r²SCAN+rVV10//rev-vdW-DF2 run on the reaction Mo((CH3)3CN)2(N(CH3)2)2(g) + 2 SiH3Cl(g) → MoSi2(s) + 2 (CH3)3CNH2(g) + 2 CH3NCH2(g) + H2(g) + 2 HCl(g) (remark: this method missed its lab check, putting depositions too far uphill) finished: electronic reaction energy = 0.58 eV, reaction free energy with each gas at 1 bar (200 °C) = -1.98 eV, reaction free energy with each gas at 1 bar (300 °C) = -2.50 eV, reaction free energy with each gas at 1 bar (400 °C) = -3.02 eV
rev-vdW-DF2 run on SiH2I2 adsorbed on Co/Si-terminated CoSi(100) precovered with 1.3 iPr-amd per nm², 1.56 nm² cell, iPr-amd: N,N'-diisopropylacetamidinate (remark: this method missed its lab check on clean surfaces) finished: adsorption energy (negative if bound) = -2.10 eV
DD-PBE0 on HSE06 geometries run on zircon (ZrSiO4), Y_Zr-N_O complex, charge 0, spin 1, about Cs symmetry, nucleus: Y with 7 O at 2.20 to 2.38 Å and 1 N at 2.69 Å, part of the defect, 2.69 Å from the atom with the most spin (remark: the isotropic part lacks core polarization) finished: isotropic ⁸⁹Y hyperfine coupling a = 0.58 MHz, axial ⁸⁹Y hyperfine coupling b (A∥ = a + 2b) = -1.18 MHz
B3LYP-D4/C-PCM run on second transition state in the aqueous cleavage of the Si-Si bond of SiH3-SiH3 (a cluster model of silicon) by water, 4 further explicit waters, in pure water, associative path; at this point: Si-Si breaks finished: Si-Si distance (bond to the leaving group) = 2.868 Å, magnitude of the imaginary frequency = 52 cm-1
binary-encounter-Bethe (BEB) theory on G0W0 levels//ωB97X-D3(BJ) run on gaseous ClF3, name: chlorine trifluoride (remark: not checked against measurements) finished: electron energy at the peak of the ionization cross section = 109 eV
r²SCAN molecular dynamics run on non-crystalline SiO2 having 1.4 free OH groups per nm² of surface, one impact of a neutral 50 eV Ar atom, 30° from the surface normal, b = 1.65 Å from O (0.6 Å below top) and b = 1.90 Å from Si (1.2 Å below top), T_slab = 0 K, depth below the uppermost host atom, negative above (remark: one trajectory, not a mean; a learned potential made the glass) finished: kinetic energy of the slab (at 348.5 fs) = 12.24 eV, kinetic energy of the slab (at 389 fs) = 9.71 eV
HSE06 ΔSCF on r²SCAN geometries run on diamond cubic Si, Sb_Si-Pt_Si complex, charge -1, atom: Sb with 3 Si at 2.53 to 2.54 Å and 1 Pt at 2.55 Å, part of the defect (remark: such values missed their lab check, which had only other elements; the ground state's spin is unsure; one k-point can split like atoms by about 0.3 eV) finished: core-level Sb 3d binding-energy shift (relative to Sb on Si's site at charge +1) = -1.28 eV
LC-ωPBE run on near-interface Si dangling bond with three C back-bonds at nitrided SiO2 on polar-face 4H-SiC, 0.7 Å into the 4H-SiC from interface 1, the Si face, (0001), of 4H-SiC against nitrided SiO2, total charge 0, reaction: Si• + H2S → Si-SH + H (remark: one path at one site in one model; the bonds that change differ from those named; the end is hardly a minimum; not checked against measurements) finished: reverse barrier = 0.09 eV, reaction energy (final less initial state) = -0.01 eV